Calculated properties

Fr4FeSbCl12 in P4/mmm was studied in r2SCAN+U+rVV10, where its volume equals 31.0 Å³/atom.